1. Y3IrPd2Al3 (P31m, no. 157): DFT-PBEsol density of states within about 0.4 eV of the Fermi level 0.702 states/eV per atom
2. ScFeAl2 (P4/mmm, no. 123), point defect Sc(Al)×, pure-element reservoirs, 32-atom supercell: MACE-MPA-0 (machine-learned potential) defect formation energy 0.86 eV
3. Hf3Se4 (C2/m, no. 12), (001) facet, 11.8 Å thick layer: SCAN+rVV10 density of states within about 0.2 eV of the Fermi level 0.221 states/eV per atom
4. Ga5NPAs3 (Imm2), (100) surface, 7.6 Å film: DFT-PBEsol electron affinity 4.61 eV
5. CaVAs2O8 (C2/m, no. 12): MACE-MPA-0 (machine-learned potential) shear modulus (Hill average) 39.54 GPa, Young's modulus (Hill average) 97.75 GPa, Poisson's ratio (Hill average) 0.236, longitudinal speed of sound in a polycrystal 5.508 km/s, transverse speed of sound in a polycrystal 3.238 km/s, elastic Debye temperature 448.4 K
6. HfSn2PtSe8, ultrathin sheet: r2SCAN+D3(BJ)-ATM ionization energy 5.97 eV
7. Heusler FeCo2Ge (Fm-3m, no. 225), point defect Cu(Fe), 1-in-8 replacement: r2SCAN+rVV10 (remark: doubtful: it includes the strain energy of another functional's geometry) substitution energy 0.86 eV
8. Y4HfN5 (I4/m, no. 87): TPSS density of states within about 0.4 eV of the Fermi level 0.138 states/eV per atom